1. aqueous [Bi(NH3)(H2O)7]³⁺, dodecahedral, singlet: ωB97M-V/SMD//B3LYP-D4 with no outer waters Wiberg bond order between bismuth and the ammonia nitrogen 0.43, min. Bi–O(aqua) Wiberg bond order (WBO) 0.16, greatest Bi–O_w Wiberg index among the water ligands 0.24